Simulation summary

* TiRh3 [Pm-3m]: r2SCAN meta-GGA high-frequency edge of the phonon DOS 273 cm⁻¹, mean vibrational frequency 174 cm⁻¹, Debye temperature from the first moment of the phonon density of states 334 K, largest phonon DOS gap 0 cm⁻¹, vibrational zero-point energy 32.4 meV atom⁻¹, isochoric specific heat capacity (298 K) 0.263 kJ/(kg K) [measured: Debye temperature 526 K (calorimetric)]